Computed values

According to B3LYP-D4/C-PCM with 12 explicit outer waters, the aqueous [Mn(H2PO4)2(H2O)4] complex (octahedral, sextet, ligand bound by 2 phosphoryl O, protonated at phosphoryl O ×4; ligand, in any protonation state: phosphate) has a Mn–O(ligand phosphoryl) bond distance (mean) of 2.142 Å, an average Mn–Ow bond distance of 2.257 Å, a nHB donated to outer-shell waters of 9 and a nHB accepted from outer-shell waters of 7.